DFT results

[r²SCAN+rVV10] R-3m Bi2Te2S(0001) on P-3m1 CaMg2As2(0001): interface separation energy = 0.475 J/m^2, minimum interfacial distance = 2.96 Å, interfacial dipole shift = 0.468 eV
[r²SCAN+rVV10 with HSE06 band edges] R-3m BaNiF6(11-20) on R-3m NaRhO2(10-14): Ev(BaNiF₆) - Ev(NaRhO₂) = -2.53 eV, Ec(BaNiF₆) - Ec(NaRhO₂) = -1.79 eV
[r²SCAN+rVV10] Fm-3m Ca(110) on P63/mmc SrAgP(10-10): minimum interfacial distance = 2.77 Å, interfacial dipole shift = -0.370 eV
[r²SCAN+rVV10] RbTbS₂(101̄4)/WSe₂(0001): interface separation energy = 0.329 J/m^2, minimum interfacial distance = 3.49 Å, interfacial dipole shift = -0.288 eV